{"formula": "Ag2 Ba1 Si1 Zn1", "sg": "Imm2, #44", "xc": "PET-MAD-S 1.6 (machine-learned potential)", "lowest q = 0 optical phonon frequency ν_opt (minus sign if imaginary) [cm⁻¹]": 29.98}
{"formula": "Hg2Zn6SeSTe6", "sg": "Cm", "xc": "Stillinger-Weber (force field)", "lowest q = 0 optical phonon frequency ν_opt (minus sign if imaginary) [cm⁻¹]": 36.99}
{"formula": "Al1 Fe2 Si1", "sg": "P4/mmm, #123", "xc": "PBEsol", "lowest q = 0 optical phonon frequency ν_opt (minus sign if imaginary) [cm⁻¹]": 217.2}
{"formula": "SiHBr3", "sg": "P63", "case": "at 2 GPa", "xc": "HSE06+D3", "lowest q = 0 optical phonon frequency ν_opt (minus sign if imaginary) [cm⁻¹]": 43.36}
{"formula": "Co4 Cu1 Ti5", "sg": "P4/mmm, #123", "xc": "SevenNet-0 (machine-learned potential)", "lowest q = 0 optical phonon frequency ν_opt (minus sign if imaginary) [cm⁻¹]": 53.04}
{"formula": "ScAuPd", "sg": "P4/mmm", "xc": "PET-OMAD-S (machine-learned potential)", "lowest q = 0 optical phonon frequency ν_opt (minus sign if imaginary) [cm⁻¹]": 70.94}
{"formula": "In5 Ru1 Sc1", "sg": "P4/mmm, #123", "xc": "PET-OMat-S (machine-learned potential)", "lowest q = 0 optical phonon frequency ν_opt (minus sign if imaginary) [cm⁻¹]": 71.96}
{"formula": "copper selenophosphate (Cu3PSe4)", "sg": "I-42m, #121", "xc": "r2SCAN", "lowest q = 0 optical phonon frequency ν_opt (minus sign if imaginary) [cm⁻¹]": 56.69}